First-principles data

Formula  Case  Functional  Remark  log10(R_Ru(0001)/R_SiOCH) for uptake at 150 °C
clean Ru(0001) vs. SiOCH modelled as methylated a-SiO2 with 2.8 Si-CH3/nm² and 1.4 OH/nm²  initial uptake of tricarbonyl(trimethylenemethane)ruthenium after the inhibitor iodoethane (100 Pa; a full layer wherever it stays), P_prec = 10 Pa  transition-state theory on optB88-vdW//r2SCAN+rVV10 (no better than guessing on published processes)  r2SCAN+rVV10 missed its lab check on sticking probabilities; first steps on ideal surfaces, not a film's selectivity; one patch of a glass that a learned potential made; the slab may have a lower form; this approach missed its lab check on selectivity; uptake on Ru(0001) is rough; uptake on SiOCH may be too low  -2.4